First-principles data

r2SCAN meta-GGA gives an O atom (bonded to 2 In and 1 Ga; 3.80 Å from the defect) at an O vacancy holding two H (charge +2; as one H on metal and a hydroxyl; the missing O was bonded to 3 In; nearest metals In at 2.0 Å, In at 2.1 Å, In at 2.3 Å, Zn at 3.1 Å and In at 3.2 Å) in glassy InGaZnO$_4$ (remark: not checked against measurements; a learned potential made the glass; without the cell's charged background, about 0.2 eV higher per unit of positive charge; with the core hole its sign may differ) an O 1s binding energy shift without final-state effects, relative to the O average in the defect-free film of -0.19 eV and a ΔE$_B$(O 1s, initial state) with respect to the same site in the defect-free cell of -0.38 eV.